Calculated properties

compound	space group	case	theory	remark	result
the reaction N2* → 2 N* on Si/Ti-terminated Ti5Si3(0001)	-	-	harmonic transition-state theory on optB88-vdW//rev-vdW-DF2	the same calculation in rev-vdW-DF2 missed its lab check on barriers; the program warned about an electronic state	log10 of the forward rate constant in s⁻¹ at 200 °C 6.5; log10 of the forward rate constant in s⁻¹ at 300 °C 7.7; log10 of the forward rate constant in s⁻¹ at 400 °C 8.5; log10 of the reaction probability per gas-surface collision at 300 °C 0.0
VN	P-6m2	interstitial Cl, most stable site, Cl takes a site of N and pushes that atom out, Cl next to 6 V and 9 N, host N displaced off the lattice sites, Cl taken from Cl2 gas	r2SCAN	not checked against measurements; the lowest interstitial has a host atom off its site, which may take a high barrier to reach; in the undisturbed crystal it would dissolve less, bind to vacancies much more strongly and perhaps move faster; the small cell strains the interstitial, raising its energy	solution energy without ZPE correction 8.59 eV; E_sol (with ZPE) 8.66 eV
a-SiOCN containing 11 at.% H (Si40O40N18C10H14 cell)	-	reaction Si-C + H2S → Si-SH + H-C of one molecule with one Si-C bond, at one 1.88 Å bond picked as typical, with the attacked Si bonded to 2 O, 1 N and 1 C, and the leaving C to 2 H and 2 Si at angles of 106°, 106° and 129° to the bond, with the molecule beside it, before it reacts	r2SCAN+rVV10	the glass is a bond-switching model	Si–C distance (attacked atom to leaving atom) 1.89 Å; Si(attacked)–S(molecule) distance 3.48 Å; distance d(S–H) between the molecule's S and the H being transferred 1.33 Å; separation between the departing carbon and the hydrogen being transferred 4.13 Å
amorphous In-Ga-Zn oxide (In:Ga:Zn = 1:1:2)	-	Zn atom (bonded to 4 O; 3.99 Å from the defect) (the higher in shift of 2 such) at interstitial H (charge -1; as H on metal; nearest metals Ga at 1.6 Å, In at 2.2 Å, Zn at 2.6 Å, Zn at 2.7 Å and Ga at 3.6 Å)	r2SCAN	not checked against measurements; a learned potential made the glass; usually not the lowest form at this charge; includes a lasting rearrangement of the glass; without the cell's charged background, about 0.2 eV higher per unit of positive charge; with the core hole its sign may differ	initial-state Zn 1s core-level binding energy shift relative to the Zn average in the defect-free film 0.26 eV; ΔEB(Zn 1s, initial state) with respect to the same site in the defect-free cell -0.12 eV